Simulation summary

Within r²SCAN, Pb3S2Se (C2/c) (-2.4% biaxial strain in the (001) plane, other dimensions held) is found to have an E(ε) − E(0) of 12.94 meV atom⁻¹ and a half-trace of the in-plane stress tensor (compression negative) of -3.292 GPa.